Computed values

r2SCAN ΔSCF on r2SCAN+rVV10 geometries gives an O atom (in CO2; bonded to C, and to Hf of the surface) of reacted CO2 (turned into CH2NO2 (with NH2 from the slab, on Hf)) on aminated monoclinic HfO2(001), with 3.8 bridging NH2 and 3.8 bridging OH per nm² (coverage 0.95 per nm²) (remark: its lab check passed, but had no case like this; the surface is metastable, as it has a lower form; other products may be lower) an O 1s BE (vs. E_vac of the adsorbate-free surface, one-point calibration to experiment) of 536.44 eV, an O 1s binding energy shift relative to the substrate peak of 1.73 eV, an initial-state contribution to the substrate-referenced oxygen 1s binding-energy shift of 0.53 eV and an O 1s final-state shift vs. the substrate line of 1.20 eV.